First-principles data

2H-SiGe, 1.5 GPa | HSE06 | calculated band gap 1.0 eV; vs experiment: Si0.5Ge0.5 (alloy, amorphous): optical gap 1.43 eV (film, hydrogenated a-Si,Ge:H, about 50 at.% Ge, magnetron sputtered, Tauc plot)
V3B4 [Immm] | HSE03 | calculated band gap 0.0 eV
Au2Ni3Sn2 [R-3m] | HISS+SOC | calculated band gap 0.0 eV
HfNi2Cu [I-4m2] | r2SCAN | calculated band gap 0.0 eV
CsRbAg2Te2 [P-3m1] | LDA | calculated band gap 0.3 eV
xenotime-type lutetium(III) phosphate, ε = +3% along [001], all other strain components zero | sX-LDA | calculated band gap 7.4 eV; vs experiment: unstrained LuPO4 (I41/amd): band gap 8.27 eV (approximate value)
ZrC2 [P6/mmm], on the lattice of ZrB2 | HSE06 | calculated band gap 0.0 eV
CaScNi2Al4 [Amm2] | MS2 | calculated band gap 0.0 eV